Computed values

DFT-r2SCAN predicts that an O atom (bonded to 1 In, 1 Ga and 1 Zn; 2.84 Å from the defect) at an O vacancy holding one H (charge +1; as H on metal; the missing O was bonded to 3 In and 1 Ga; nearest metals Ga at 1.9 Å, In at 2.5 Å, In at 2.5 Å, In at 2.6 Å and Ga at 3.3 Å) in InGaZnO₄ in a low-density amorphous state at 5.53 g/cm³ (remark: not checked against measurements; a learned potential made the glass; without the cell's charged background, about 0.2 eV higher per unit of positive charge; with the core hole its sign may differ) has an O 1s XPS binding energy shift (initial-state approximation) referenced to the mean of all O sites in the defect-free film of -0.20 eV and an O 1s binding energy shift in the initial-state approximation, relative to the same atom without the defect of 0.06 eV.